Calculated properties

With r²SCAN on HSE06 geometries, we obtain for the Rh_Ga defect in wurtzite GaN in P6₃mc, No. 186 (charge 0, spin 1, about C3v symmetry, nucleus: Ga with 4 N at 1.94 to 1.95 Å, 6.39 Å from the atom with the most spin, mean of 6 alike) (remark: the isotropic part lacks core polarization; in a test radical the isotropic part was over 25% off the all-electron value) an isotropic ⁶⁹Ga hyperfine coupling a of 3.54 MHz and an axial ⁶⁹Ga hyperfine coupling b (A∥ = a + 2b) of 0.32 MHz.
With DD-PBE0 on HSE06 geometries, we obtain for Si on Zr's site next to interstitial O in monoclinic ZrO2 in P21/c (charge -1, spin 1/2, about C1 symmetry, nucleus: O with 3 Zr at 2.01 to 2.16 Å and 1 O at 2.29 Å, 2.29 Å from the atom with the most spin) (remark: this charge is never the stable one) an isotropic ¹⁷O hyperfine coupling a of -4.88 MHz, an axial ¹⁷O hyperfine coupling b (A∥ = a + 2b) of -5.07 MHz, a quadrupole coupling eQVzz/h of ¹⁷O of 2.54 MHz and a net spin on the atom (in its Voronoi cell) of 0.027 electrons.
With rev-vdW-DF2, we obtain for the reaction Al(Me-amd)I* → AlI* + Me-amd* on Al/Cu-terminated η2-CuAl(001) (axes b < c < a) (Me-amd: N,N'-dimethylacetamidinate) (remark: this method puts whole depositions too far uphill) a reaction energy (each species adsorbed separately) of 0.36 eV.
With r²SCAN+rVV10//rev-vdW-DF2, we obtain for the reaction HCOOH* → CHOH* + O* on Ir(111) precovered with 2.9 PF3 per nm² (1.03 nm² cell) (remark: the same calculation in rev-vdW-DF2 missed its lab check on clean surfaces' barriers; any barrier to entering the layer is left out) an energy of the transition state relative to the gas-phase reactant of 0.03 eV.
With PBEsol, we obtain for the band of the antisymmetric C-H stretch of CH3 bonded to N (the higher in wavenumber of 2 such; 2 modes per cell) at the reacting site before the step O-H* + O-SiMe2(NMe2)* → (O)2SiMe2* + HNMe2 (earlier: SiMe2(NMe2)2 binds at O-H and loses NMe2 as HNMe2) on a-InGaZnO₄ surface at a coverage of 6.9 OH/nm² (1.2 nm² cell) (remark: such values missed their lab check in r2SCAN+rVV10; one small patch, and a learned potential made the glass) a harmonic wavenumber (intensity-weighted mean) of 3032 cm-1.
Calculations on gadolinium-doped HfO₂ in the polar Pca2_1 phase, Gd on 6.25% of cation sites with compensating V_O on 1.56% of O sites ((001) film at +1% biaxial strain, one quasi-random Hf30Gd2O63 cell, uniform polarization reversal with oxygen crossing the cation planes, through Pbcm) with r²SCAN+rVV10 (remark: not checked against measurements) yield a switching barrier of 163.3 meV per formula unit, an energy of the reversed state relative to the start, with the dopants left in place of 4.2 meV per formula unit and a spontaneous polarization (half the charge switched along c) of 67.9 μC/cm².
Calculations on the reaction O-AlMe(OiPr)* + N2H4 → O-Al(OiPr)(NHNH2)* + CH4 (co-reactant's ligand exchange; following O-H* + AlMe2(OiPr) → O-AlMe(OiPr)* + CH4; the grafted Al is bonded to one O and one OH of the surface) on low-cristobalite SiO₂(101) carrying 4.9 single (Q³) SiOH groups per 100 Å² (1.63 nm² cell) with transition-state theory on HSE06-D3(BJ)//r²SCAN+rVV10 with a ωB97M-V cluster correction (remark: r2SCAN+rVV10 missed its lab check on barriers) yield a log10 of the rate of crossing the barrier in s⁻¹ (from the gas at 1 Torr, per free site, 100 °C) of -8.3, a log10 of the rate of crossing the barrier in s⁻¹ (from the gas at 1 Torr, per free site, 200 °C) of -6.3, a log10 of the rate of crossing the barrier in s⁻¹ (from the gas at 1 Torr, per free site, 300 °C) of -4.9, a log10 of the rate of crossing the barrier in s⁻¹ (from the gas at 1 Torr, per free site, 400 °C) of -4.0, a log10 of the rate constant of crossing the barrier in s⁻¹ (from the adsorbed state, 100 °C) of -8.0 and a log10 of the rate constant of crossing the barrier in s⁻¹ (from the adsorbed state, 200 °C) of -3.7.
With rev-vdW-DF2, we obtain for the reaction Co(tmeda)Cl* → CoCl* + tmeda* on Co/Si-terminated CoSi(100) (tmeda: tetramethylethylenediamine) (remark: this method missed its lab check) an activation barrier from the adsorbed reactant of 0.65 eV.